Q: What does r2SCAN+D3(BJ) give for Ga2Se3S2 [Cm, no. 8]?
A: The hole mass (harmonic mean over directions) is 0.371 m_e.

Q: What does DFT-HSE06 give for Ta4Ir5P5 [I-4] (at 6 GPa) (remark: doubtful: two programs disagree under PBEsol)?
A: The hole mass (harmonic mean over directions) is 1.987 m_e.

Q: What does PBEsol+D3(BJ) give for anorpiment (As2S3) (remark: doubtful: it relaxed to a cell whose proportions differ from the given one's by over 8%)?
A: The hole mass (harmonic mean over directions) is 0.950 m_e.

Task: estimate the DFT-PBEsol result for K3RbCdP2 [R3m, no. 160].
Answer: hole mass (harmonic mean over directions) 2.113 m_e

Q: What does DFT-PBEsol give for In2AlN3 [P3m1, no. 156]?
A: The hole mass (harmonic mean over directions) is 0.221 m_e.

Q: What does GLLB-SC give for CuAlTe2 [I-42d, no. 122] (under uniaxial strain of -1.5% in the [001] direction)?
A: The hole mass (harmonic mean over directions) is 0.327 m_e.

Q: What does TASK give for C8H10N2 [P2_1/c, no. 14]?
A: The hole mass (harmonic mean over directions) is 1.753 m_e.

Task: estimate the MS1 result for SrPbH2O2ClBr [P3m1, no. 156] (ε = +1.6% along [11-20], all other strain components zero).
Answer: hole mass (harmonic mean over directions) 1.831 m_e, energy relative to the unstrained cell 0.665 meV/atom and uniaxial stress, positive in tension 0.941 GPa

Task: estimate the DFT-HSE06 result for HfTiO4 [Pm] (on the lattice of HfZrO4) (remark: doubtful).
Answer: hole mass (harmonic mean over directions) 1.243 m_e

Q: What does DFT-r2SCAN give for GaBN2 [R3m, no. 160]?
A: The hole mass (harmonic mean over directions) is 0.562 m_e.

Q: What does r2SCAN+D3(BJ)-ATM give for C6H6IP [P2_1/m, no. 11] (at a pressure of 1 GPa)?
A: The hole mass (harmonic mean over directions) is 1.985 m_e.

Q: What does GLLB-SC give for Y4C3 [I-43d, no. 220]?
A: The hole mass (harmonic mean over directions) is 0.301 m_e.

Task: estimate the DFT-r2SCAN result for Cs2PbF6 [Fm-3m, no. 225] (fixed Cs2SnF6 cell) (remark: doubtful).
Answer: hole mass (harmonic mean over directions) 5.959 m_e

Q: What does r2SCAN+D3(BJ)-ATM+SOC give for fergusonite LaNbO4 [C2/c, no. 15] (remark: doubtful)?
A: The hole mass (harmonic mean over directions) is 1.847 m_e.

Task: estimate the DFT (LDA) result for Ca2GeO4 [Ama2] (on the lattice of Sr2GeO4) (remark: doubtful).
Answer: hole mass (harmonic mean over directions) 1.880 m_e

Task: estimate the DFT (LDA) result for Ba2SrPbS4 [P2/m, no. 10] (fixed Ba2SrCaS4 cell) (remark: doubtful).
Answer: hole mass (harmonic mean over directions) 0.471 m_e

Q: What does HLE16 give for Mg3Cd4Se7 [R3m]?
A: The hole mass (harmonic mean over directions) is 0.654 m_e.

Q: What does r2SCAN+rVV10 give for Pb4SnSe2Te3 [I4mm, no. 107] (remark: doubtful: the gap is so narrow that the bands may be inverted)?
A: The hole mass (harmonic mean over directions) is 0.119 m_e.

Task: estimate the DFT-PBEsol result for Pb3Zn2S5 [I-4m2, no. 119].
Answer: hole mass (harmonic mean over directions) 0.604 m_e and median energy of the optical transitions 4.067 eV

Task: estimate the DFT-r2SCAN result for Ba4Bi2S [I4/mmm].
Answer: hole mass (harmonic mean over directions) 0.550 m_e

Q: What does DFT-PBEsol give for YZrSbO6 [P-31c, no. 163] (remark: doubtful)?
A: The hole mass (harmonic mean over directions) is 1.854 m_e.

Task: estimate the DFT-r2SCAN result for CaPb3Ge2O8 [C2, no. 5] (remark: doubtful).
Answer: hole mass (harmonic mean over directions) 1.875 m_e

Q: What does DFT-r2SCAN give for Bi2WO6 [Aea2, no. 41] ((001) in-plane biaxial strain of -3%)?
A: The hole mass (harmonic mean over directions) is 3.140 m_e, the energy relative to the unstrained cell is 15.68 meV/atom and the mean in-plane stress, positive in tension is -6.293 GPa.

Q: What does DFT-r2SCAN give for Sr4MgZnSb4 [Cm] (+1.5% biaxial strain in the (001) plane, other dimensions held)?
A: The hole mass (harmonic mean over directions) is 0.362 m_e, the energy relative to the unstrained cell is 4.053 meV/atom and the mean in-plane stress, positive in tension is 1.343 GPa.

Task: estimate the TASK result for SrBiFeZrO6 [R3, no. 146] (remark: not the ground state; doubtful).
Answer: hole mass (harmonic mean over directions) 1.550 m_e

Q: What does DFT-r2SCAN give for AgAl3P2Se2 [P-4m2, no. 115] (remark: doubtful)?
A: The hole mass (harmonic mean over directions) is 0.587 m_e.

Task: estimate the rVV10 result for Te2AsPCl2 [Cm, no. 8].
Answer: hole mass (harmonic mean over directions) 0.533 m_e, shear modulus (Hill average) 19.14 GPa, Young's modulus (Hill average) 48.30 GPa and Poisson's ratio (Hill average) 0.262

Q: What does DFT-r2SCAN give for Ga2AlB2N5 [R3m, no. 160] (at a pressure of 6 GPa)?
A: The hole mass (harmonic mean over directions) is 0.711 m_e.

Task: estimate the DFT (LDA) result for RbScS2 [P6_3/mmc, no. 194] (fixed CsScS2 cell).
Answer: hole mass (harmonic mean over directions) 0.535 m_e

Q: What does SCAN give for Ca3BiClBr2 [P4/mmm, no. 123]?
A: The hole mass (harmonic mean over directions) is 0.330 m_e.

Q: What does r2SCAN+D3(BJ) give for Hf3S5Se [Cm, no. 8]?
A: The hole mass (harmonic mean over directions) is 0.473 m_e.

Q: What does DFT (LDA) give for C5FeSe5 [C2/c, no. 15]?
A: The hole mass (harmonic mean over directions) is 0.997 m_e.